- La₅V₂O₁₂ (lanthanum vanadium oxide) [C2]: PBEsol+U static ε_r 23
- Hg₂CuBS₄ [I4̄]: r²SCAN static ε_r 19
- strontium oxide [P6₃/mmc]: r²SCAN static ε_r 15; vs experiment: SrO (phase not stated): static permittivity = 13.3 (ceramic, at 1 MHz)
- MnGaO₃ (manganese gallium oxide) [Cmcm]: r²SCAN+U and HSE06 static ε_r 14
- LiNb3O8 [Cm]: r²SCAN static ε_r 29; vs experiment: LiNb3O8 (P21/c): static permittivity = 34
- monoclinic aluminum niobate [C2/m]: r²SCAN static ε_r 11; vs experiment: static permittivity = 12 (ceramic, microwave frequency)
- Sr₂CaP₄ (strontium calcium phosphide) [Fdd2]: r²SCAN and r²SCAN+rVV10 static ε_r 16
- C₄H₇N₈NaO₃ [P1̄]: r²SCAN and r²SCAN+rVV10 static ε_r 4
- MgZrN2 [I41/amd]: r²SCAN static ε_r 51
- CsGd₂Ag₃Se₅ (cesium gadolinium silver selenide) [Cmcm]: r²SCAN+rVV10 and PBEsol static ε_r 15
- HfV₂O₆ (hafnium vanadium oxide) [C2/m]: r²SCAN+U and HSE06 static ε_r 15
- GaSiTe [R3̄m]: r²SCAN and r²SCAN+rVV10 static ε_r 11
- AlF3 [P4/mbm]: r²SCAN static ε_r 4; vs experiment: AlF3 (R-3c): static permittivity = 6
- alpha-alane (aluminum hydride): r²SCAN static ε_r 10
- Zn₃InGaO₆ (zinc indium gallium oxide) [R3m]: r²SCAN static ε_r 10
- ScTaCo₂Sb₂ (scandium tantalum cobalt antimonide) [Pmn2₁]: r²SCAN static ε_r 26